| crystal | space group | method | N(E) within ~0.4 eV of E_F [states/eV per atom] |
|---|---|---|---|
| NbTaHfC₃ | I4mm, #107 | LDA | 0.321 |